When the reaction O-SiH3* + MeOH → O-SiH2(OMe)* + H2 (co-reactant's ligand exchange; following O-H* + SiH3(NiPr2) → O-SiH3* + HNiPr2; the grafted Si is bonded to one O of the surface) on (101) face of α-cristobalite (SiO2) bearing 4.9 single silanols (≡Si–OH) per square nanometre (simulation box cross-sectional area: 1.63 nm2) is calculated with HSE06-D3(BJ)//r2SCAN+rVV10 with a CCSD(T) cluster correction (remark: r2SCAN+rVV10 missed its lab check on barriers; a higher saddle may lie on the way), the activation energy Ea measured from the adsorbed state is 1.69 eV, the barrier height measured from the separated reactants is 0.94 eV and the Ea,rev (from adsorbed products) is 2.29 eV.
We ran HSE06-D3(BJ)//r2SCAN+rVV10 with a ωB97M-V cluster correction on the etch step (*N)2(*NH)Hf(NH2) + HF(g) → (*N)2(*NH)HfF + NH3(g) (HF replacing NH2; Hf in place of the reacting Si atom; the site also has a dative bond to *NH) on β-Si3N4(0001) (NH2: 6.0 nm⁻², NH: 6.0 nm⁻²) (simulation box with 1.50 nm² in-plane area) (remark: r2SCAN+rVV10 missed its lab check on barriers; a higher saddle may lie on the way; the saddle covers only a later part of the step; the saddle may be that of another motion) and found that its energy barrier measured from the path's initial state is 0.27 eV, its energy of the transition state with respect to the infinitely separated reactants is -1.55 eV and its overall activation barrier including desorption (largest uphill energy difference from any state to a later one) is 0.48 eV.
When the reaction O-H* + SiH3(NiPr2) → O-SiH3* + HNiPr2 (first ligand exchange) on 4H-SiC(0001) with every top Si atom capped by one OH (slab model with a 0.98 nm² lateral cell) is calculated with r2SCAN+rVV10 (remark: this method missed its lab check on barriers; a higher saddle may lie on the way; a lower path may exist; on the hexagonally stacked one of this polytype's two terraces), the Ea from the adsorbed state is 0.62 eV and the ETS − E(separated reactants) is 0.10 eV.
We ran rev-vdW-DF2//r2SCAN+rVV10 on the etch step SOCl2(g) → Cl (on 2 Ga) + SOCl (on 1 Ga and 1 O) (SOCl2 breaking its S-Cl bond) on clean β-Ga2O3(010) surface (simulation box with 1.37 nm² in-plane area) (remark: not checked against measurements; the surface is metastable, as it has a lower form) and found that its Ea (from the adsorbed state) is 0.01 eV, its energy of the transition state with respect to the infinitely separated reactants is -1.15 eV and its reverse activation barrier is 1.51 eV.